DFT results

Calculations on a FeNi₄Pt₄(100) slab in I4/mmm, No. 139 (7.8 Å thin film) with MACE-MPA-0 (machine-learned potential) yield a surface formation energy of 2.25 J m⁻².
With PET-OMat-S (machine-learned potential), we obtain for a neutral In vacancy defect (VIn) (12-fold site) in In₃MoZr₄ in P4/mmm, No. 123 (relative to the pure elements, supercell of 32 atoms) a defect formation energy of 1.95 eV.
Calculations on a Zn dopant on a Ni site (ZnNi) (site 1 of 3) in MgNi₂O₄ in C2/m, No. 12 (sublattice concentration 1/8) with PBEsol+DMFT yield a maximum long-time d-shell magnetic moment in the paramagnetic phase of 1.468 Bohr magnetons and a largest instantaneous d-shell moment m_inst of 1.655 Bohr magnetons.
With DFT (r2SCAN), we obtain for the (110) surface of HfPdAgIn in F-43m (9.3 Å film) a surface formation energy of 1.42 J m⁻².